compound  method  remark  result
diffusion of nickel in bulk copper  r2SCAN meta-GGA  this method missed its lab check  activation energy including any defect formation 2.28 eV
Ni diffusion in bulk Rh  RPBE  the same calculation in r2SCAN missed its lab check  activation energy including any defect formation 3.19 eV
Re diffusion in bulk Mo  RPBE  the same calculation in r2SCAN missed its lab check  activation energy including any defect formation 4.05 eV
Zr diffusion along the [1-100] symmetric tilt boundary with a (11-22) boundary plane in hcp Ru  r2SCAN meta-GGA  this method missed its lab check  activation energy including any defect formation (along [1-100]) 4.18 eV; activation energy including any defect formation (along [11-2-3]) 3.66 eV; activation energy in the easiest direction minus the bulk's -1.09 eV; activation energy in the easiest direction minus the bulk's, plus the segregation energy -1.67 eV